rhombohedral W2Co3Ir (space group No. 166) | rVV10 | density of electronic states g(E) within roughly 0.4 eV on either side of the Fermi level: 1.371 states/eV per atom
monoclinic ordered Pt2Ge0.5Si0.5(100) (space group No. 12), 13.3 Å film | LDA | density of electronic states g(E) within roughly 0.2 eV on either side of the Fermi level: 0.262 states/eV per atom
monoclinic Sb6SeTe8 (space group No. 8) | PBE+D3 | formation energy: -0.15 eV per atom
tetragonal NaAg2SbS4(100) (space group No. 121), 9.1 Å film | HSE06@PBE | calculated band-gap energy: 2.04 eV
Cd4Zn4STe7 (space group P1), neutral Cd vacancy (site 3 of 4), 32-atom cell | PBEsol | calculated widest DOS gap near the Fermi level EF: 0.696 eV | calculated electronic gap between occupied and empty levels: 0.000 eV
trigonal zinc silicon nitride(11-20) (space group No. 156), 9.1 Å film | LDA | VBM depth below vacuum: 5.27 eV
alpha-cristobalite-like carbon dioxide, Sb substitutional on C, 12.5% Sb | LAK | net spin magnetic moment per cell: 1 μ_B | maximum site-projected spin moment: 0.265 μ_B
rock-salt sodium iodide(110), 11.3 Å film | PBE+D3(BJ) | VBM depth below vacuum: 5.53 eV [measured: NaI (Fm-3m): ionisation energy = 7.3 eV (photoemission threshold)]
Ga3BP4 (space group R3m), Si substituting for P (site 1 of 4), 25% Si | PBEsol | calculated widest DOS gap near the Fermi level EF: 0.603 eV | calculated electronic gap between occupied and empty levels: 0.000 eV
orthorhombic titanium monosilicide (space group No. 65) | PBE | density of electronic states g(E) within roughly 0.4 eV on either side of the Fermi level: 0.624 states/eV per atom
lead(II) bromide, Sb substitutional on Pb in a sheet, 25% Sb | PBEsol | VBM depth below vacuum: 5.19 eV
monoclinic PtCu2 (space group No. 12) | PET-MAD-S 1.6 (machine-learned potential) | formation energy: -0.15 eV per atom